DFT results

crystal & system & method & total spin-up minus spin-down population of the Al atoms [electrons] & total spin-up minus spin-down population of the Ga atoms [electrons] & total spin-up minus spin-down population of the Li atoms [electrons] & total spin-up minus spin-down population of the N atoms [electrons] \\
\hline
wurtzite AlN & defect pair of lithium substituting for aluminum and gallium substituting for aluminum (LiAl–GaAl), +1 charge state, S = 3/2, symmetry close to Cs & PBEsol on HSE06 geometries & 0.05 & 0.00 & 0.10 & 2.84 \\